DFT results

YPt2CuSi2 [P-3m1]
functional: r2SCAN
volume per atom: 16.6 Å³/atom